{"formula": "zinc-blende GaAs", "sg": "F-43m", "case": "Ge migration by the interstitial mechanism, path: the lowest for long-range travel, charge 0", "xc": "DFT-PBEsol", "remark": "the same calculation in r2SCAN missed its lab check", "activation volume for migration (positive when the barrier increases with pressure) [Å³]": -1.9, "strain derivative of the migration barrier for biaxial strain in the (001) plane (tensile positive), minimum over orientations [meV/%]": 6, "dE_m/dε for in-plane biaxial strain, (001) plane (ε > 0 in tension, max. over orientations) [meV/%]": 15, "(∂Em/∂ε)_min over orientations, uniaxial stress along [110], tension positive [meV/%]": -22, "max. dE_m/dε over orientations (uniaxial stress ∥ [110], tensile ε > 0) [meV/%]": 36}
{"formula": "alpha-tungsten", "case": "vacancy-mediated zirconium diffusion on the tungsten sublattice, path: the lowest for long-range travel", "xc": "DFT-PBEsol", "remark": "this method missed its lab check", "activation volume for migration (positive when the barrier increases with pressure) [Å³]": 0.6, "strain derivative of the migration barrier for biaxial strain in the (110) plane (tensile positive), minimum over orientations [meV/%]": -71, "dE_m/dε for in-plane biaxial strain, (110) plane (ε > 0 in tension, max. over orientations) [meV/%]": 55, "(∂Em/∂ε)_min over orientations, uniaxial stress along [100], tension positive [meV/%]": -10, "max. dE_m/dε over orientations (uniaxial stress ∥ [100], tensile ε > 0) [meV/%]": 4}
{"formula": "tetragonal hafnium silicate (HfSiO4)", "sg": "#141", "case": "interstitial carbon diffusion, path: the lowest for long-range travel along one line, charge +4", "xc": "DFT-HSE06", "remark": "a rival form or path lies close; not checked against measurements", "activation volume for migration (positive when the barrier increases with pressure) [Å³]": 0.9, "slope of migration energy vs. tensile biaxial strain in the (001) plane [meV/%]": -13, "(∂Em/∂ε)_min over orientations, uniaxial stress along [100], tension positive [meV/%]": -107, "max. dE_m/dε over orientations (uniaxial stress ∥ [100], tensile ε > 0) [meV/%]": 94}
{"formula": "rock-salt ZrN", "sg": "Fm-3m", "case": "In migration by the vacancy mechanism, path: the lowest for long-range travel, on Zr's site, paired with a vacancy of Zr", "xc": "DFT-r2SCAN", "remark": "a rival form or path lies close; not checked against measurements", "activation volume for migration (positive when the barrier increases with pressure) [Å³]": 8.0, "strain derivative of the migration barrier for biaxial strain in the (001) plane (tensile positive), minimum over orientations [meV/%]": -270, "dE_m/dε for in-plane biaxial strain, (001) plane (ε > 0 in tension, max. over orientations) [meV/%]": -174, "(∂Em/∂ε)_min over orientations, uniaxial stress along [100], tension positive [meV/%]": -111, "max. dE_m/dε over orientations (uniaxial stress ∥ [100], tensile ε > 0) [meV/%]": -32}
{"formula": "fcc nickel", "case": "vacancy-mediated palladium diffusion on the nickel sublattice, path: the lowest for long-range travel", "xc": "RPBE", "remark": "a rival form or path lies close; this method missed its lab check", "activation volume for migration (positive when the barrier increases with pressure) [Å³]": 1.4, "strain derivative of the migration barrier for biaxial strain in the (111) plane (tensile positive), minimum over orientations [meV/%]": -49, "dE_m/dε for in-plane biaxial strain, (111) plane (ε > 0 in tension, max. over orientations) [meV/%]": 6, "(∂Em/∂ε)_min over orientations, uniaxial stress along [100], tension positive [meV/%]": -79, "max. dE_m/dε over orientations (uniaxial stress ∥ [100], tensile ε > 0) [meV/%]": 33}
{"formula": "Pt", "sg": "Fm-3m", "case": "Re migration by the vacancy mechanism, path: the lowest for long-range travel, on Pt's site, paired with a vacancy of Pt", "xc": "DFT-PBEsol", "remark": "this method missed its lab check", "activation volume for migration (positive when the barrier increases with pressure) [Å³]": 3.9, "strain derivative of the migration barrier for biaxial strain in the (111) plane (tensile positive), minimum over orientations [meV/%]": -101, "dE_m/dε for in-plane biaxial strain, (111) plane (ε > 0 in tension, max. over orientations) [meV/%]": -9, "(∂Em/∂ε)_min over orientations, uniaxial stress along [100], tension positive [meV/%]": -125, "max. dE_m/dε over orientations (uniaxial stress ∥ [100], tensile ε > 0) [meV/%]": 44}
{"formula": "theta-alumina", "sg": "#12", "case": "vacancy-mediated sulfur diffusion on the oxygen sublattice, path: the lowest for long-range travel along one line, charge +2", "xc": "DFT-PBEsol", "remark": "a rival form or path lies close; not checked against measurements", "activation volume for migration (positive when the barrier increases with pressure) [Å³]": -4.9, "slope of migration energy vs. tensile biaxial strain in the (001) plane [meV/%]": 183, "strain sensitivity of the diffusion (migration) barrier, ∂Em/∂ε, uniaxial stress along [100], tension positive [meV/%]": 213}
{"formula": "orthorhombic disilicon dinitride oxide (Si2N2O)", "sg": "#36", "case": "vacancy-mediated carbon diffusion on the nitrogen sublattice, path: the lowest for long-range travel along one line, charge 0", "xc": "DFT-PBEsol", "remark": "a rival form or path lies close; not checked against measurements", "activation volume for migration (positive when the barrier increases with pressure) [Å³]": 5.7, "slope of migration energy vs. tensile biaxial strain in the (001) plane [meV/%]": -103, "strain sensitivity of the diffusion (migration) barrier, ∂Em/∂ε, uniaxial stress along [100], tension positive [meV/%]": -63}
{"formula": "cubic scandium oxide", "case": "interstitial nitrogen diffusion, path: the lowest for long-range travel, charge +3", "xc": "DFT-r2SCAN", "remark": "a rival form or path lies close; not checked against measurements", "activation volume for migration (positive when the barrier increases with pressure) [Å³]": -2.9, "strain derivative of the migration barrier for biaxial strain in the (001) plane (tensile positive), minimum over orientations [meV/%]": 20, "dE_m/dε for in-plane biaxial strain, (001) plane (ε > 0 in tension, max. over orientations) [meV/%]": 47, "(∂Em/∂ε)_min over orientations, uniaxial stress along [110], tension positive [meV/%]": -31, "max. dE_m/dε over orientations (uniaxial stress ∥ [110], tensile ε > 0) [meV/%]": 62}
{"formula": "cubic magnesium oxide (MgO)", "sg": "#225", "case": "interstitial nickel diffusion, path: the lowest for long-range travel, charge +2", "xc": "DFT-HSE06", "remark": "a rival form or path lies close; not checked against measurements", "activation volume for migration (positive when the barrier increases with pressure) [Å³]": 0.4}
{"formula": "zinc-blende indium phosphide", "case": "interstitial tantalum diffusion, path: the lowest for long-range travel, charge +4", "xc": "DFT-PBEsol", "remark": "the same calculation in r2SCAN missed its lab check", "activation volume for migration (positive when the barrier increases with pressure) [Å³]": 5.5, "slope of migration energy vs. tensile biaxial strain in the (001) plane [meV/%]": -20, "(∂Em/∂ε)_min over orientations, uniaxial stress along [110], tension positive [meV/%]": -19, "max. dE_m/dε over orientations (uniaxial stress ∥ [110], tensile ε > 0) [meV/%]": 0}
{"formula": "baddeleyite (zirconia)", "case": "interstitial hafnium diffusion, path: the lowest for long-range travel along one line, charge +2", "xc": "DFT-PBEsol", "remark": "a rival form or path lies close; not checked against measurements", "activation volume for migration (positive when the barrier increases with pressure) [Å³]": 5.5, "slope of migration energy vs. tensile biaxial strain in the (001) plane [meV/%]": -47, "strain sensitivity of the diffusion (migration) barrier, ∂Em/∂ε, uniaxial stress along [100], tension positive [meV/%]": 62}